MnCu2GeSe4 (I-42m) by DFT (LDA) -> density of states within about 0.4 eV of the Fermi energy 0.222 states/eV per atom, spin polarisation of the electronic states near the Fermi level 12.82 %, largest on-site spin moment 4.426 μ_B
GaAl3Sb2As2 (Amm2) by SCAN (remark: doubtful) -> electron effective mass m* 0.09 m_e
Au8Sb, (110)-oriented film, slab thickness of about 13 Å by HISS -> calculated energy band gap 0.00 eV
Ir3Cr (Pm-3m), Pd_Cr, site fraction 1/8 by DFT-PBEsol -> a-axis lattice constant 3.783 angstrom, mean distance between the dopant and its 12 nearest neighbours 2.714 angstrom, relative change in volume per atom 0.474 %
IrPTe (Pca21), Se substituting for P, 1 in 8 by PET-OMAD-S (machine-learned potential) -> substitution energy 0.83 eV
Sn9Y2Sr (P4/mmm), Al_Sn (site 1 of 4), site fraction 1/18 by DFT (r2SCAN) -> density of states within about 0.4 eV of the Fermi energy 0.435 states/eV per atom
TlNa2PS4 (I-42m) by DFT (r2SCAN) -> a-axis lattice constant 7.042 angstrom, unit-cell edge length c 8.054 angstrom
Pt5TlP (P4/mmm), neutral Tl-on-Pt antisite (11-fold site), 28-atom cell by DFT (r2SCAN) (remark: doubtful: the result may have an error that comes from the set-up or the analysis) -> avg. 1NN radial relaxation around the defect (+ outward, − inward) 0.195 angstrom
pyrite-type lead(IV) oxide (Pa-3), (001) slab, 10.8 Å slab by DFT (r2SCAN) -> CBM depth below vacuum 7.53 eV
Pd13Pt2Au18 (P1), middle pair by DFT-PBEsol -> density of states within about 0.4 eV of the Fermi energy 0.798 states/eV per atom, pairwise interaction energy ΔE_int (positive = repulsive) 0.180 eV
Co2Y7Te2 (Imm2), S_Te (8-fold site), site fraction 1/6 by SevenNet-l3i5 (machine-learned potential) -> substitution energy -0.54 eV
Bi8In7Hf (C2), dopants close together by DFT (r2SCAN) (remark: doubtful: it includes the strain energy of another functional's geometry) -> pairwise interaction energy ΔE_int (positive = repulsive) 0.509 eV
AlGaAsSb (R3m), (11-20) slab, 4.2 Å slab by DFT (r2SCAN) -> ionization potential 5.44 eV
In2ScN3 (P-3m1) by DFT (r2SCAN) -> a-axis lattice constant 3.269 angstrom, unit-cell edge length c 7.909 angstrom, density 7.184 g/cm³, average distance from each atom to its closest neighbor 2.291 angstrom, closest atom–atom distance 2.260 angstrom
Cd2Sc25N27 (R-3m), two widely spaced dopants by hybrid DFT (HSE06) (remark: doubtful: it includes the strain energy of another functional's geometry) -> pairwise interaction energy ΔE_int (positive = repulsive) -0.002 eV
SrH4O2Cl2 (C2/c), Br_Cl, site fraction 1/8 by RS-DDH -> calculated largest gap near E_F 8.064 eV, calculated highest occupied to lowest unoccupied eigenvalue gap 8.064 eV
AuPdPt2Mg4 (R-3m), (10-10) slab, 6.5 Å slab by hybrid DFT (HSE06) -> work function φ 3.92 eV
Fr2Ni3Te4 (Fmmm), (110) surface, 5.7 Å film by DFT-PBEsol -> E_surf 0.50 J/m²
La2GaTe (R-3m), (11-20) surface, 4.3 Å film by r2SCAN+SOC -> calculated energy band gap 0.00 eV
MgSnSb2 (I-42d), In substituting for Mg, 1 in 10 by DFT-PBEsol (remark: doubtful) -> substitution energy 0.54 eV
Ca2PtAu (P4/mmm), (110) surface, 5.0 Å film by r2SCAN+SOC -> E_surf 0.73 J/m²
Sn4Ge4Se7S5 (P1) by hybrid DFT (HSE06) (remark: doubtful: it includes the strain energy of another functional's geometry) -> energy of mixing ΔE_mix (reference states: SnGeSe3 and SnGeS3, both in space group P21/c) 8.077 meV/atom
MgSrGe (Pnma), (001) slab, 16.9 Å slab by hybrid DFT (HSE06) -> E_surf 0.75 J/m²
C14 Laves phase BaNa2, neutral N_i, 36 atoms/cell by r2SCAN+SOC -> density of states within about 0.4 eV of the Fermi energy 0.762 states/eV per atom
Pd2Ge3 (Pnma), (001) slab, 12.6 Å slab by DFT (r2SCAN) -> average distance from each atom to its closest neighbor 2.474 angstrom, distance between the top and bottom atomic planes of the slab 11.85 angstrom, closest atom–atom distance 2.414 angstrom
Sn2ZnRh4Fe (P4/mmm) by hybrid DFT (HSE06) -> magnetic moment per atom 0.54 μB/atom
In7VSe8 (P-6m2), dopants close together by HSE06+D3(BJ) (remark: doubtful) -> calculated largest gap near E_F 0.929 eV
barium orthothiophosphate (P-3m1) by DFT (r2SCAN) -> optical transition energy (median) 6.992 eV
AcZnPO (P4/nmm), (100) surface, 10.2 Å film by DFT-PBEsol -> ionization potential 3.83 eV
Ni3Ta (R-3m), (0001) slab, 19.2 Å slab by hybrid DFT (HSE06) (remark: doubtful: it includes the strain energy of another functional's geometry) -> E_surf 2.35 J/m²
Th2N2Se (P-3m1), (11-20) slab, 6.0 Å slab by hybrid DFT (HSE06) -> calculated E_g^dir 2.259 eV
fluorite americium dioxide, neutral V_Am, 24 atoms/cell by DFT (r2SCAN) (remark: doubtful) -> density of states within about 0.4 eV of the Fermi energy 0.455 states/eV per atom, spin polarisation of the electronic states near the Fermi level 100 %